Calculated properties

formula  space group  functional  N(E_F) including spin-orbit coupling [per eV per atom]
cubic InIrO₆Sr₂  Fm3̄m  DFT (r2SCAN)  0.26
orthorhombic GaHfSn  Cmcm  DFT (r2SCAN)  0.45
tetragonal Mg₄Rh₅Sn  P4/mmm  DFT (r2SCAN)  0.32
Ca5PuS6  C2/m  DFT (r2SCAN)  0.43